Computed values

| formula | symmetry | system | functional | remark | result |
|---|---|---|---|---|---|
| alpha-aluminum(III) oxide | - | Sr atom occupying an Al lattice site (SrAl), charge -1, Sr relaxed off the site, no free-carrier scattering, 1e20 defects/cm³ | r²SCAN + T-matrix and Boltzmann transport | this method missed its lab check on dopants that give free carriers; the defect's scattering is probably a little low | mean phonon-defect scattering rate τ⁻¹ at 2 THz from the force-constant perturbation VK alone 0.65 ns⁻¹; mean phonon-defect scattering rate τ⁻¹ at 3 THz from the force-constant perturbation VK alone 3.4 ns⁻¹; mean phonon-defect scattering rate τ⁻¹ at 4 THz from the force-constant perturbation VK alone 13 ns⁻¹; mean phonon-defect scattering rate τ⁻¹ at 6 THz from the force-constant perturbation VK alone 140 ns⁻¹; mean phonon-defect scattering rate τ⁻¹ at 8 THz from the force-constant perturbation VK alone 160 ns⁻¹; mean phonon-defect scattering rate τ⁻¹ at 12 THz from the force-constant perturbation VK alone 220 ns⁻¹ |
| aluminium nitride | - | interstitial O (O(i)), charge +1, 1 unpaired electron, no free-carrier scattering, 1e20 defects/cm³ | HSE06 (partly with r²SCAN force constants) + T-matrix and Boltzmann transport | the same calculation in r2SCAN missed its lab check on dopants that give free carriers; the defect's scattering is probably a little low; leaves out scattering by the defect's spin or reorientation | mean phonon-defect scattering rate τ⁻¹ at 2 THz from the force-constant perturbation VK alone 0.27 ns⁻¹; mean phonon-defect scattering rate τ⁻¹ at 3 THz from the force-constant perturbation VK alone 1.7 ns⁻¹; mean phonon-defect scattering rate τ⁻¹ at 4 THz from the force-constant perturbation VK alone 7.1 ns⁻¹; mean phonon-defect scattering rate τ⁻¹ at 6 THz from the force-constant perturbation VK alone 98 ns⁻¹; mean phonon-defect scattering rate τ⁻¹ at 8 THz from the force-constant perturbation VK alone 100 ns⁻¹; mean phonon-defect scattering rate τ⁻¹ at 12 THz from the force-constant perturbation VK alone 60 ns⁻¹ |
| carbon | Fd-3m | interstitial O (O(i)), neutral, 1e20 defects/cm³ | r²SCAN + T-matrix and Boltzmann transport | this method missed its lab check; rough, as an atom is too loosely held to be harmonic | mean phonon-defect scattering rate τ⁻¹ at 4 THz from the force-constant perturbation VK alone 0.11 ns⁻¹; mean phonon-defect scattering rate τ⁻¹ at 6 THz from the force-constant perturbation VK alone 1.1 ns⁻¹; mean phonon-defect scattering rate τ⁻¹ at 8 THz from the force-constant perturbation VK alone 17 ns⁻¹; mean phonon-defect scattering rate τ⁻¹ at 12 THz from the force-constant perturbation VK alone 43 ns⁻¹; mean phonon-defect scattering rate τ⁻¹ at 16 THz from the force-constant perturbation VK alone 57 ns⁻¹; mean phonon-defect scattering rate τ⁻¹ at 24 THz from the force-constant perturbation VK alone 81 ns⁻¹ |
| zinc blende boron monophosphide | F-43m | As atom occupying a B lattice site (AsB), neutral, 1e20 defects/cm³ | PBEsol (partly with r²SCAN force constants) + T-matrix and Boltzmann transport | the same calculation in r2SCAN missed its lab check; rough, as its electronic state depends on the k-points | mean phonon-defect scattering rate τ⁻¹ at 1.5 THz from the force-constant perturbation VK alone 0.22 ns⁻¹; mean phonon-defect scattering rate τ⁻¹ at 2 THz from the force-constant perturbation VK alone 0.81 ns⁻¹; mean phonon-defect scattering rate τ⁻¹ at 3 THz from the force-constant perturbation VK alone 7.2 ns⁻¹; mean phonon-defect scattering rate τ⁻¹ at 4 THz from the force-constant perturbation VK alone 160 ns⁻¹; mean phonon-defect scattering rate τ⁻¹ at 6 THz from the force-constant perturbation VK alone 79 ns⁻¹; mean phonon-defect scattering rate τ⁻¹ at 8 THz from the force-constant perturbation VK alone 98 ns⁻¹ |
| MgO | Fm-3m | As on O's site, neutral, 1 unpaired electron, 1e20 defects/cm³ | r²SCAN + T-matrix and Boltzmann transport | this method missed its lab check; leaves out scattering by the defect's spin or reorientation | mean phonon-defect scattering rate τ⁻¹ at 2 THz from the force-constant perturbation VK alone 2.1 ns⁻¹; mean phonon-defect scattering rate τ⁻¹ at 3 THz from the force-constant perturbation VK alone 16 ns⁻¹; mean phonon-defect scattering rate τ⁻¹ at 4 THz from the force-constant perturbation VK alone 82 ns⁻¹; mean phonon-defect scattering rate τ⁻¹ at 6 THz from the force-constant perturbation VK alone 400 ns⁻¹; mean phonon-defect scattering rate τ⁻¹ at 8 THz from the force-constant perturbation VK alone 210 ns⁻¹; mean phonon-defect scattering rate τ⁻¹ at 12 THz from the force-constant perturbation VK alone 280 ns⁻¹ |
| 3C-SiC | F-43m | Cl on C's site, charge +3, no free-carrier scattering, 1e20 defects/cm³ | r²SCAN + T-matrix and Boltzmann transport | this method missed its lab check on dopants that give free carriers; the defect's scattering is probably a little low | mean phonon-defect scattering rate τ⁻¹ at 2 THz from the force-constant perturbation VK alone 0.11 ns⁻¹; mean phonon-defect scattering rate τ⁻¹ at 3 THz from the force-constant perturbation VK alone 0.65 ns⁻¹; mean phonon-defect scattering rate τ⁻¹ at 4 THz from the force-constant perturbation VK alone 2.5 ns⁻¹; mean phonon-defect scattering rate τ⁻¹ at 6 THz from the force-constant perturbation VK alone 29 ns⁻¹; mean phonon-defect scattering rate τ⁻¹ at 8 THz from the force-constant perturbation VK alone 150 ns⁻¹; mean phonon-defect scattering rate τ⁻¹ at 12 THz from the force-constant perturbation VK alone 90 ns⁻¹ |
| zinc monoxide | - | Bi atom occupying a Zn lattice site (BiZn), charge +1, no free-carrier scattering, 1e20 defects/cm³ | r²SCAN + T-matrix and Boltzmann transport | this method missed its lab check on dopants that give free carriers; the defect's scattering is probably a little low | mean phonon-defect scattering rate τ⁻¹ at 1.5 THz from the force-constant perturbation VK alone 39 ns⁻¹; mean phonon-defect scattering rate τ⁻¹ at 2 THz from the force-constant perturbation VK alone 150 ns⁻¹; mean phonon-defect scattering rate τ⁻¹ at 3 THz from the force-constant perturbation VK alone 52 ns⁻¹; mean phonon-defect scattering rate τ⁻¹ at 4 THz from the force-constant perturbation VK alone 34 ns⁻¹ |
| beta-trisilicon tetranitride | - | interstitial Li (Li(i)), charge +1, no free-carrier scattering, 1e20 defects/cm³ | HSE06 (partly with r²SCAN force constants) + T-matrix and Boltzmann transport | the same calculation in r2SCAN missed its lab check on dopants that give free carriers; the defect's scattering is probably a little low; this method makes the pure crystal's conductivity far too high; rough, as an atom is too loosely held to be harmonic | mean phonon-defect scattering rate τ⁻¹ at 2 THz from the force-constant perturbation VK alone 0.096 ns⁻¹; mean phonon-defect scattering rate τ⁻¹ at 3 THz from the force-constant perturbation VK alone 0.72 ns⁻¹; mean phonon-defect scattering rate τ⁻¹ at 4 THz from the force-constant perturbation VK alone 1.3 ns⁻¹; mean phonon-defect scattering rate τ⁻¹ at 6 THz from the force-constant perturbation VK alone 12 ns⁻¹; mean phonon-defect scattering rate τ⁻¹ at 8 THz from the force-constant perturbation VK alone 36 ns⁻¹; mean phonon-defect scattering rate τ⁻¹ at 12 THz from the force-constant perturbation VK alone 28 ns⁻¹ |
| corundum-type gallium sesquioxide | - | Si atom occupying a Ga lattice site (SiGa), charge +1, no free-carrier scattering, 1e20 defects/cm³ | PBEsol (partly with r²SCAN force constants) + T-matrix and Boltzmann transport | the same calculation in r2SCAN missed its lab check on dopants that give free carriers; the defect's scattering is probably a little low | mean phonon-defect scattering rate τ⁻¹ at 1.5 THz from the force-constant perturbation VK alone 0.29 ns⁻¹; mean phonon-defect scattering rate τ⁻¹ at 2 THz from the force-constant perturbation VK alone 1.4 ns⁻¹; mean phonon-defect scattering rate τ⁻¹ at 3 THz from the force-constant perturbation VK alone 24 ns⁻¹; mean phonon-defect scattering rate τ⁻¹ at 4 THz from the force-constant perturbation VK alone 41 ns⁻¹; mean phonon-defect scattering rate τ⁻¹ at 6 THz from the force-constant perturbation VK alone 27 ns⁻¹; mean phonon-defect scattering rate τ⁻¹ at 8 THz from the force-constant perturbation VK alone 60 ns⁻¹ |
| IGZO | R3m | Al atom occupying a Zn lattice site (AlZn), ordered model, charge +1, no free-carrier scattering, 1e20 defects/cm³ | r²SCAN + T-matrix and Boltzmann transport | this method missed its lab check on dopants that give free carriers; the defect's scattering is probably a little low; the real, disordered material conducts heat much less well | mean phonon-defect scattering rate τ⁻¹ at 0.5 THz from the force-constant perturbation VK alone 0.0082 ns⁻¹; mean phonon-defect scattering rate τ⁻¹ at 1 THz from the force-constant perturbation VK alone 0.12 ns⁻¹; mean phonon-defect scattering rate τ⁻¹ at 1.5 THz from the force-constant perturbation VK alone 0.72 ns⁻¹; mean phonon-defect scattering rate τ⁻¹ at 2 THz from the force-constant perturbation VK alone 2.7 ns⁻¹; mean phonon-defect scattering rate τ⁻¹ at 3 THz from the force-constant perturbation VK alone 17 ns⁻¹; mean phonon-defect scattering rate τ⁻¹ at 4 THz from the force-constant perturbation VK alone 27 ns⁻¹ |
| germanium | - | Sb at a substitutional site (SbGe), charge +1, no free-carrier scattering, 1e20 defects/cm³ | PBEsol (partly with r²SCAN force constants) + T-matrix and Boltzmann transport | the same calculation in r2SCAN missed its lab check on dopants that give free carriers; the host's gap nearly or wholly closes in this functional | mean phonon-defect scattering rate τ⁻¹ at 0.5 THz from the force-constant perturbation VK alone 0.0013 ns⁻¹; mean phonon-defect scattering rate τ⁻¹ at 1 THz from the force-constant perturbation VK alone 0.031 ns⁻¹; mean phonon-defect scattering rate τ⁻¹ at 1.5 THz from the force-constant perturbation VK alone 0.54 ns⁻¹; mean phonon-defect scattering rate τ⁻¹ at 2 THz from the force-constant perturbation VK alone 7.1 ns⁻¹; mean phonon-defect scattering rate τ⁻¹ at 3 THz from the force-constant perturbation VK alone 5.1 ns⁻¹; mean phonon-defect scattering rate τ⁻¹ at 4 THz from the force-constant perturbation VK alone 0.30 ns⁻¹ |
| zinc-blende InP | F-43m | Ti on In's site, charge +1, no free-carrier scattering, 1e20 defects/cm³ | r²SCAN + T-matrix and Boltzmann transport | this method missed its lab check on dopants that give free carriers; the defect's scattering is probably a little low | mean phonon-defect scattering rate τ⁻¹ at 0.5 THz from the force-constant perturbation VK alone 0.039 ns⁻¹; mean phonon-defect scattering rate τ⁻¹ at 1 THz from the force-constant perturbation VK alone 1.0 ns⁻¹; mean phonon-defect scattering rate τ⁻¹ at 1.5 THz from the force-constant perturbation VK alone 9.1 ns⁻¹; mean phonon-defect scattering rate τ⁻¹ at 2 THz from the force-constant perturbation VK alone 30 ns⁻¹; mean phonon-defect scattering rate τ⁻¹ at 3 THz from the force-constant perturbation VK alone 28 ns⁻¹ |
| zinc-blende InAs | F-43m | Fe on In's site, neutral, 5 unpaired electrons, 1e20 defects/cm³ | HSE06 (partly with r²SCAN force constants) + T-matrix and Boltzmann transport | the same calculation in r2SCAN missed its lab check; leaves out scattering by the defect's spin or reorientation | mean phonon-defect scattering rate τ⁻¹ at 0.5 THz from the force-constant perturbation VK alone 0.041 ns⁻¹; mean phonon-defect scattering rate τ⁻¹ at 1 THz from the force-constant perturbation VK alone 0.98 ns⁻¹; mean phonon-defect scattering rate τ⁻¹ at 1.5 THz from the force-constant perturbation VK alone 8.1 ns⁻¹; mean phonon-defect scattering rate τ⁻¹ at 2 THz from the force-constant perturbation VK alone 36 ns⁻¹ |
| zinc blende GeSi | F-43m | Sn atom occupying a Si lattice site (SnSi), ordered model, neutral, 1e20 defects/cm³ | HSE06 (partly with r²SCAN force constants) + T-matrix and Boltzmann transport | the same calculation in r2SCAN missed its lab check; the real, disordered material conducts heat much less well | mean phonon-defect scattering rate τ⁻¹ at 0.5 THz from the force-constant perturbation VK alone 0.0011 ns⁻¹; mean phonon-defect scattering rate τ⁻¹ at 1 THz from the force-constant perturbation VK alone 0.018 ns⁻¹; mean phonon-defect scattering rate τ⁻¹ at 1.5 THz from the force-constant perturbation VK alone 0.12 ns⁻¹; mean phonon-defect scattering rate τ⁻¹ at 2 THz from the force-constant perturbation VK alone 0.72 ns⁻¹; mean phonon-defect scattering rate τ⁻¹ at 3 THz from the force-constant perturbation VK alone 28 ns⁻¹; mean phonon-defect scattering rate τ⁻¹ at 4 THz from the force-constant perturbation VK alone 15 ns⁻¹ |
| aluminium arsenide | - | Sb atom occupying an Al lattice site (SbAl), charge +2, no free-carrier scattering, 1e20 defects/cm³ | PBEsol (partly with r²SCAN force constants) + T-matrix and Boltzmann transport | the same calculation in r2SCAN missed its lab check on dopants that give free carriers; the defect's scattering is probably a little low; from a small supercell, whose images affect the defect strongly | mean phonon-defect scattering rate τ⁻¹ at 0.5 THz from the force-constant perturbation VK alone 0.0054 ns⁻¹; mean phonon-defect scattering rate τ⁻¹ at 1 THz from the force-constant perturbation VK alone 0.15 ns⁻¹; mean phonon-defect scattering rate τ⁻¹ at 1.5 THz from the force-constant perturbation VK alone 0.99 ns⁻¹; mean phonon-defect scattering rate τ⁻¹ at 2 THz from the force-constant perturbation VK alone 11 ns⁻¹; mean phonon-defect scattering rate τ⁻¹ at 3 THz from the force-constant perturbation VK alone 42 ns⁻¹; mean phonon-defect scattering rate τ⁻¹ at 4 THz from the force-constant perturbation VK alone 24 ns⁻¹ |
| c-boron nitride | - | interstitial Ni (Ni(i)), charge +2, 2 unpaired electrons, no free-carrier scattering, 1e20 defects/cm³ | HSE06 (partly with r²SCAN force constants) + T-matrix and Boltzmann transport | the same calculation in r2SCAN missed its lab check on dopants that give free carriers; the defect's scattering is probably a little low; leaves out scattering by the defect's spin or reorientation | mean phonon-defect scattering rate τ⁻¹ at 3 THz from the force-constant perturbation VK alone 1.1 ns⁻¹; mean phonon-defect scattering rate τ⁻¹ at 4 THz from the force-constant perturbation VK alone 3.8 ns⁻¹; mean phonon-defect scattering rate τ⁻¹ at 6 THz from the force-constant perturbation VK alone 27 ns⁻¹; mean phonon-defect scattering rate τ⁻¹ at 8 THz from the force-constant perturbation VK alone 200 ns⁻¹; mean phonon-defect scattering rate τ⁻¹ at 12 THz from the force-constant perturbation VK alone 260 ns⁻¹; mean phonon-defect scattering rate τ⁻¹ at 16 THz from the force-constant perturbation VK alone 180 ns⁻¹ |
| zinc blende boron monoarsenide | - | interstitial Na (Na(i)), charge +1, no free-carrier scattering, 1e20 defects/cm³ | r²SCAN + T-matrix and Boltzmann transport | this method missed its lab check on dopants that give free carriers | mean phonon-defect scattering rate τ⁻¹ at 1.5 THz from the force-constant perturbation VK alone 0.12 ns⁻¹; mean phonon-defect scattering rate τ⁻¹ at 2 THz from the force-constant perturbation VK alone 0.41 ns⁻¹; mean phonon-defect scattering rate τ⁻¹ at 3 THz from the force-constant perturbation VK alone 2.4 ns⁻¹; mean phonon-defect scattering rate τ⁻¹ at 4 THz from the force-constant perturbation VK alone 12 ns⁻¹; mean phonon-defect scattering rate τ⁻¹ at 6 THz from the force-constant perturbation VK alone 81 ns⁻¹; mean phonon-defect scattering rate τ⁻¹ at 8 THz from the force-constant perturbation VK alone 81 ns⁻¹ |